DFT results

Li2ScZrSb8O15N (#5); HSE06; calculated minimum direct band gap: 3.20 eV
(110)-oriented Ba2AgScO4 surface (#123); r2SCAN; specific surface energy: 0.84 J/m²